Simulation summary

near-interfacial V_O in an amorphous HfO₂/InGa₃Zn₂O₈ bilayer, both layers amorphous, 5.0 Å into the amorphous InGa3Zn2O8 from interface 1, at a site bonded to 2 Ga + 1 Zn
functional: hybrid DFT (HSE06)
remark: one site in one model; shallow levels aren't counted; includes a wider rearrangement of the stack; a lower structure may be missing
thermodynamically stable charge state for all Fermi levels in the gap of amorphous InGa₃Zn₂O₈: 2 e

Si_Ga-H complex near the a-Al₂O₃/a-InGa₃Zn₂O₈ interface, 2.0 Å into the amorphous InGa3Zn2O8 from interface 1
functional: DFT (r2SCAN)
remark: one site in one model; shallow levels aren't counted; the passivant doesn't stay bonded at the defect; its depth differs with its charge
thermodynamically stable charge state for all Fermi levels in the gap of amorphous InGa₃Zn₂O₈: 2 e